Computed values

A neutral Cu-on-Pt antisite in Rh2PtCuAl8 (C222) (48-atom cell, from the pure elements) was studied in hybrid DFT (HSE06) (remark: doubtful: it includes the strain energy of another functional's geometry), where its ΔEf equals 1.89 eV.